Simulation summary

Calculations on p-type transport in caesium tetrachloroaluminate in Pnma, orthorhombic with r2SCAN + SOC (remark: The holes are so heavy that they may hop rather than move in bands, which the calculation assumes) yield a thermoelectric power at 600 K and a carrier density of 1e+18 cm⁻³ of 775 μV K⁻¹, a thermoelectric power at 600 K and a carrier density of 1e+19 cm⁻³ of 577 μV K⁻¹, a thermoelectric power at 600 K and a carrier density of 1e+20 cm⁻³ of 378 μV K⁻¹ and a thermoelectric power at 600 K and a carrier density of 1e+21 cm⁻³ of 182 μV K⁻¹.
With r2SCAN, we obtain for Rb₃BiO₃ in P2₁3, cubic (remark: signs depend on the cell's orientation) a clamped-ion electro-optic coefficient r41 of 0.05 pm/V.
With r2SCAN+rVV10, we obtain for ScOBr in Pmmn an upper limit of the phonon spectrum of 656 cm-1, a highest LO phonon frequency at Γ of 640 cm-1, a phonon band center of 276 cm-1, a first-moment Debye temperature of 530 K, a widest phononic band gap of 0 cm-1 and a zero-point vibrational energy of 51.4 meV atom⁻¹.
Calculations on Y₅Zr₃Ni₁₆As₁₂ in P6̄2m, hexagonal with PBEsol yield an ω_p of 1.5 eV, an rms electron speed at E_F of 0.15 ×10⁶ m/s, a spin-summed Fermi-level DOS of 0.58 per eV per atom, an electron–phonon coupling constant λ of 0.38, a λ_tr of 0.41 and a phonon energy at 50% of the integrated transport EPC strength λ_tr of 17 meV.